1. a-InGaZnO₄ obtained at a quenching rate of 3 K ps⁻¹, O atom (bonded to 2 Ga and 1 Zn at 1.86 to 2.00 Å), quenched, defect-free, sample ID 8: r2SCAN with semicore states (remark: such values missed their lab check; a learned potential made the glass) electric quadrupole coupling constant C_Q of the O-17 nucleus 5.29 MHz